First-principles data

Calculations on a chlorine substitutional on carbon next to a vanadium substitutional on silicon in 4H-SiC (4H polytype, charge +1, spin 3/2, on the quasi-cubic site of C and the quasi-cubic site of Si, about Cs symmetry, nucleus: C with 4 Si at 1.86 to 1.89 Å, 6.65 Å from the atom with the most spin, mean of 2 alike) with HSE06 yield a principal ¹³C hyperfine value (smallest in size) of 11.5 MHz, a principal ¹³C hyperfine value (middle in size) of 11.6 MHz, a principal ¹³C hyperfine value (largest in size) of 12.9 MHz and a core-polarization part of the isotropic ¹³C hyperfine coupling of -0.10 MHz.